Computed values

r2SCAN meta-GGA run on Ni6AsP (Amm2) finished: real part ε1 of the complex permittivity for 633 nm light = -2.4, optical dielectric constant (imaginary part, 633 nm) = 16